First-principles data

compound & symmetry & case & method & result \\
\hline
orthorhombic AlAs₂In₂Sb & Imm2, No. 44 & +2.4% uniaxial strain along [001] & optB88-vdW & strain energy 2.496 meV/atom; longitudinal stress in uniaxial tension (+) or compression (−) 1.165 GPa \\
SnGeSi6 & P-42m & - & r²SCAN & volume per atom 22 Å³/atom \\
trigonal AuIn₂Sb₂ & P-3m1, No. 164 & - & PBE & volume per atom 26 Å³/atom \\
orthorhombic ordered Al₀.₇₅In₀.₂₅P & Amm2, No. 38 & +2.25% uniaxial strain along [100] & revPBE+D3(BJ) & computed direct band gap 1.631 eV \\
Rb3Ge3Br2ClI6 & Cm & -0.75% biaxial strain in the (001) plane & PBE & directional harmonic mean hole mass ⟨1/mh*⟩⁻¹ 0.054 mₑ \\
monoclinic N₄SiZr₂ & Pm, No. 6 & - & PBEsol & formation energy from the elements -1.2 eV per atom \\
YScInN3 & I4mm & +2% biaxial strain in the (100) plane & GLLB-SC & me* 0.22 mₑ \\
La3YO6 & Cm & - & PBEsol & me* 1.20 mₑ \\